First-principles data

| Formula | Symmetry | Case | Functional | Remark | Specific surface energy [J/m²] |
|---|---|---|---|---|---|
| Hf2ZrCo3 | P4/mmm | (110) surface, 4.4 Å film | r2SCAN meta-GGA | doubtful | 2.03 |
| La2PtCuGe4 | Amm2 | (010) surface, 4.3 Å film | PET-MAD-S 1.6 (machine-learned potential) | - | 1.03 |
| Ti3MoC3N | R3m | (11-20) surface, 6.0 Å film | PET-OMat-S (machine-learned potential) | - | 2.82 |
| indium gallium oxide (InGaO2) | R-3m, #166 | (11-20) face, 6.0 Å thick | HSE06 hybrid DFT | doubtful: it includes the strain energy of another functional's geometry | 1.16 |
| cobalt silver selenide (Co4AgSe8) | F-43m, #216 | (001) face, 10.0 Å thick | HSE12 | doubtful: it includes the strain energy of another functional's geometry | 0.45 |
| Mg-Zr-Ti compound MgZr2Ti | P4/mmm, #123 | (110) face, 8.5 Å thick | HSE06 hybrid DFT | doubtful: it includes the strain energy of another functional's geometry | 1.62 |
| Pd8Si2P | C2/m, #12 | (110) face, 3.9 Å thick | BLYP | doubtful: it includes the strain energy of another functional's geometry | 0.91 |
| BaSr2Sc2O6 | I4/mmm | (101) surface, 12.0 Å film | GGA-PBEsol | - | 0.69 |
| lanthanum ruthenium boride (LaRu2B2) | Fddd, #70 | (010) face, 6.8 Å thick | HSE06 hybrid DFT | doubtful: it includes the strain energy of another functional's geometry | 2.14 |
| Pd-Sn compound PdSn | P6_3/mmc, #194 | (10-10) face, 7.1 Å thick | PET-MAD-S 1.6 (machine-learned potential) | doubtful: the cell isn't fully relaxed | 0.95 |
| TaH2 | Fm-3m | (111) surface, 5.2 Å film | TM | - | 1.41 |
| palladium selenide (Pd3Se) | Cmcm, #63 | (110) face, 4.5 Å thick | r²SCAN+SOC | doubtful: it includes the strain energy of another functional's geometry | 1.14 |
| Lu-Cu-In compound LuCuIn | P-62m, #189 | (10-10) face, 12.6 Å thick | BEEF-vdW | doubtful: it includes the strain energy of another functional's geometry | 1.31 |
| Al2AsSb | R-3m, #166 | (010) face, 5.7 Å thick | BEEF-vdW | doubtful: it includes the strain energy of another functional's geometry | 0.79 |
| KO3Br | R3m | (11-20) surface, 11.9 Å film | r2SCAN meta-GGA | - | 0.20 |
| Co3NiCu2 | P-6m2 | (11-20) surface, 7.4 Å film | HSE06 hybrid DFT | doubtful: it includes the strain energy of another functional's geometry | 1.42 |